{"formula": "triclinic ZrS2I2", "sg": "P-1, triclinic", "xc": "PBE0", "computed band gap [eV]": 2.86}